polar orthorhombic (Pca21) Hf0.5Zr0.5O2 with Al on 6.25% of the cation sites, Ge on 3.12% of the cation sites and compensating vacancies on 1.56% of the O sites, stress-free, one quasi-random Zr15Hf14Al2GeO63 cell, uniform polarization reversal with the polar and spacer layers swapping roles / PBEsol (remark: the same calculation in r2SCAN+rVV10 missed its lab check; real films switch at far lower fields) / E_c (intrinsic, max. path slope, forward) 6.6 MV/cm / intrinsic coercive field from the maximum slope of the switching path, backward 4.9 MV/cm
ZrO2 (polar orthorhombic, No. 29) doped with Sc on 6.25% of cation sites and F on 3.12% of anion sites, cell relaxed to zero stress, single Zr30Sc2O62F2 SQS, all units switched together through Pbcm, oxygen penetrating the cation planes / r²SCAN (remark: the same calculation in r2SCAN+rVV10 missed its lab check; real films switch at far lower fields) / E_c (intrinsic, max. path slope, forward) 14.1 MV/cm / intrinsic coercive field from the maximum slope of the switching path, backward 14.1 MV/cm
La-doped wurtzite Al0.75Sc0.25N with La on 16.7% of cation sites, ε = +1% (biaxial), (0001) film, Al28Sc12La8N48 SQS supercell, collective wurtzite-to-wurtzite inversion via the layered-hexagonal geometry / r2SCAN+rVV10 (remark: this method missed its lab check; real films switch at far lower fields) / E_c (intrinsic, max. path slope, forward) 23.6 MV/cm / intrinsic coercive field from the maximum slope of the switching path, backward 25.4 MV/cm
polar orthorhombic (Pca21) HfO2 with La on 6.25% of the cation sites, Sc on 6.25% of the cation sites and compensating vacancies on 3.12% of the O sites, stress-free, one quasi-random Hf28La2Sc2O62 cell, uniform polarization reversal through the tetragonal structure / r²SCAN (remark: the same calculation in r2SCAN+rVV10 missed its lab check; the tetragonal structure is no minimum here, so the path may pass by others; real films switch at far lower fields) / E_c (intrinsic, max. path slope, forward) 13.9 MV/cm / intrinsic coercive field from the maximum slope of the switching path, backward 10.3 MV/cm
In-doped wurtzite Al0.83Sc0.17N with In on 8.33% of cation sites, fully relaxed, one Al36Sc8In4N48 SQS, uniform switching through the layered hexagonal (P6_3/mmc) structure / r²SCAN (remark: the same calculation in r2SCAN+rVV10 missed its lab check; real films switch at far lower fields) / E_c (intrinsic, max. path slope, forward) 25.0 MV/cm / intrinsic coercive field from the maximum slope of the switching path, backward 24.4 MV/cm
polar o-HfO2 with 3.12% of the cations replaced by Pb and 1.56% of the O sites left vacant as compensation, cell relaxed to zero stress, single Hf31PbO63 SQS, all units switched together through Pbcm, oxygen penetrating the cation planes / r2SCAN+rVV10 (remark: this method missed its lab check; real films switch at far lower fields) / E_c (intrinsic, max. path slope, forward) 16.8 MV/cm / intrinsic coercive field from the maximum slope of the switching path, backward 16.8 MV/cm
tellurium-doped HfO2 in the polar Pca2_1 phase, Te on 6.25% of cation sites, stress-free, one Hf30Te2O64 SQS, homogeneous ferroelectric reversal along the tetragonal-mediated path / LDA (remark: the same calculation in r2SCAN+rVV10 missed its lab check; the tetragonal structure is distorted; real films switch at far lower fields) / E_c (intrinsic, max. path slope, forward) 26.3 MV/cm / intrinsic coercive field from the maximum slope of the switching path, backward 24.8 MV/cm
cerium-doped ZrO2 in the polar Pca2_1 phase, Ce on 6.25% of cation sites, (111) film, -2% biaxial strain, Zr30Ce2O64 SQS cell, homogeneous polarization switching with polar and spacer layers interchanged / PBEsol (remark: the same calculation in r2SCAN+rVV10 missed its lab check; real films switch at far lower fields) / E_c (intrinsic, max. path slope, forward) 5.9 MV/cm / intrinsic coercive field from the maximum slope of the switching path, backward 5.9 MV/cm
Y/Ta co-substituted Pca2₁ Hf0.5Zr0.5O2 (Y on 6.25% of cation sites, Ta on 6.25% of cation sites), stress-free, one Hf14Zr14Y2Ta2O64 SQS, homogeneous ferroelectric reversal along the tetragonal-mediated path / r2SCAN+rVV10 (remark: this method missed its lab check; real films switch at far lower fields) / E_c (intrinsic, max. path slope, forward) 13.7 MV/cm / intrinsic coercive field from the maximum slope of the switching path, backward 12.3 MV/cm
B-doped wurtzite AlN with B on 8.33% of cation sites, fully relaxed, one Al44B4N48 SQS, uniform switching through the layered hexagonal (P6_3/mmc) structure / PBEsol (remark: the same calculation in r2SCAN+rVV10 missed its lab check; real films switch at far lower fields) / E_c (intrinsic, max. path slope, forward) 29.8 MV/cm / intrinsic coercive field from the maximum slope of the switching path, backward 29.8 MV/cm
polar orthorhombic (Pca21) Hf0.5Zr0.5O2 with Ca on 3.12% of the cation sites and compensating vacancies on 1.56% of the O sites, (111) film at -1% biaxial strain, one quasi-random Zr16Hf15CaO63 cell, uniform polarization reversal with the polar and spacer layers swapping roles / PBEsol (remark: the same calculation in r2SCAN+rVV10 missed its lab check; real films switch at far lower fields) / E_c (intrinsic, max. path slope, forward) 10.0 MV/cm / intrinsic coercive field from the maximum slope of the switching path, backward 8.6 MV/cm
polar orthorhombic (Pca21) Hf0.5Zr0.5O2 with La on 6.25% of the cation sites and compensating vacancies on 1.56% of the O sites, (111) film at +2% biaxial strain, one quasi-random Hf15Zr15La2O63 cell, uniform polarization reversal with oxygen crossing the cation planes, through Pbcm / r²SCAN (remark: the same calculation in r2SCAN+rVV10 missed its lab check; real films switch at far lower fields) / E_c (intrinsic, max. path slope, forward) 17.7 MV/cm / intrinsic coercive field from the maximum slope of the switching path, backward 16.5 MV/cm